## tetragonal RhPtAl$_{2}$ in P4/mmm, no. 123, neutral rhodium-on-platinum antisite (Rh$_{Pt}$), -2.25% biaxial (001) strain, 32-atom supercell, elemental reference states
PBEsol results
defect formation energy: -0.26 eV

## monoclinic CuAl$_{7}$ in C2/m, no. 12, neutral aluminum vacancy defect (Vac$_{Al}$) (site 4 of 4), supercell size: 32 atoms, chemical potential limit: Al-rich
r2SCAN results
defect formation energy: 0.76 eV

## α-Hf, neutral hydrogen interstitial defect (H$_{i}$), 36-atom supercell, elemental reference states
PET-OMat-S (machine-learned potential) results
defect formation energy: -0.52 eV

## InGa3Te2S2 in P3m1, neutral S-on-Te antisite (site 1 of 2), 32-atom cell, from the pure elements
PBE+D3(BJ) results
defect formation energy: -0.86 eV